* gamma′-Cu₃Al, (001) surface, 4.6 Å film: PET-MAD-S 1.6 (machine-learned potential) surface energy 1.59 J/m2
* AuCuSn₂ (Pnnm), (001) surface, 6.4 Å film: DFT-PBEsol surface energy 0.94 J/m2
* PtPdGe₂ (Pmn2₁), (010) surface, 11.4 Å film: DFT (LDA) (remark: doubtful: it includes the strain energy of another functional's geometry) surface energy 1.70 J/m2
* InGa₂Al₃As₆ (Cm), (010) surface, 12.2 Å film: WC (remark: doubtful: it includes the strain energy of another functional's geometry) surface energy 0.76 J/m2
* NbAs₂ (C2/m), (100) surface, 12.2 Å film: PET-MAD-S 1.6 (machine-learned potential) surface energy 1.49 J/m2
* chalcopyrite CuGaSe2 (I-42d), (110) surface, 10.0 Å film: PBE+U surface energy 0.34 J/m2
* CrMoCN (P6̄m2), (112̄0) surface, 6.9 Å film: DFT-PBEsol (remark: doubtful) surface energy 3.24 J/m2
* Hf₂ZrC₃ (Immm), (010) surface, 9.3 Å film: PET-MAD-S 1.6 (machine-learned potential) surface energy 1.82 J/m2
* YScInN₃ (C2/m), (100) surface, 4.9 Å film: DFT-r2SCAN surface energy 2.84 J/m2
* rock-salt MgS (Fm-3m), (001) surface, 7.8 Å film: DFT-r2SCAN surface energy 0.51 J/m2
* LiF (Fm3̄m), (001) surface, 10.0 Å film: rSCAN (remark: doubtful: it includes the strain energy of another functional's geometry) surface energy 0.45 J/m2 [measured: LiF (Fm-3m): surface energy 0.34 J/m² (single crystal, solid-vapour)]
* YPd₂Sb₂ (P4/nmm), (100) surface, 8.9 Å film: DFT-PBE surface energy 0.58 J/m2
* stishovite (SiO2) (P42/mnm), (100) surface, 18.9 Å film: LAK (remark: doubtful: it includes the strain energy of another functional's geometry) surface energy 1.31 J/m2 [measured: SiO2 (phase not stated): mean surface energy 0.2577 J/m² (powder, filler surface in air, sum of dispersion and polar components, gravimetric wetting measurement)]
* MoP (P-6m2), (11-20) surface, 8.0 Å film: DFT-PBEsol surface energy 2.77 J/m2
* zinc-blende CdSe (F4̄3m), (110) surface, 4.3 Å film: SevenNet-l3i5 (machine-learned potential) surface energy 0.22 J/m2
* RhPb₂ (I4/mcm), (101) surface, 11.0 Å film: WC (remark: doubtful: it includes the strain energy of another functional's geometry) surface energy 0.74 J/m2
* ordered Mg₀.₅Cd₀.₅Te (P3m1), (112̄0) surface, 7.0 Å film: DFT-PBE surface energy 0.25 J/m2
* RuCoGeSi (P21), (100) surface, 4.6 Å film: SevenNet-l3i5 (machine-learned potential) surface energy 1.38 J/m2
* TaMo₃N₄ (P3̄m1), (101̄0) surface, 12.3 Å film: WC (remark: doubtful: it includes the strain energy of another functional's geometry) surface energy 2.45 J/m2
* ordered CdS₀.₆Se₀.₄ (Cm), (010) surface, 6.4 Å film: PET-MAD-S 1.6 (machine-learned potential) surface energy 0.45 J/m2
* ZnSiN₂ (R3̄m), (112̄0) surface, 8.5 Å film: RPBE (remark: doubtful: it includes the strain energy of another functional's geometry) surface energy 1.57 J/m2
* NiAl (R3̄m), (101̄0) surface, 8.7 Å film: DFT (LDA) (remark: doubtful: it includes the strain energy of another functional's geometry) surface energy 1.60 J/m2
* orthorhombic MgGeN₂ (Pna2₁), (100) surface, 11.1 Å film: DFT-PBE surface energy 1.59 J/m2
* ordered ZnSe₀.₅Te₀.₅ (P3m1), (112̄0) surface, 8.3 Å film: RPBE surface energy 0.16 J/m2